Simulation summary

Q: What does band alignment (HSE06, as a correction to r²SCAN+rVV10) give for the (0001) surface of Ta4Ba5O15 in P-3m1 (against: ZnO)?
A: The conduction-band discontinuity ΔEC with respect to ZnO (HSE06 hybrid functional) is 3.15 eV, the Ev(ZnO) − Ev at the HSE06 level is -1.19 eV and the minimum band offset relative to ZnO (HSE06) is -1.19 eV.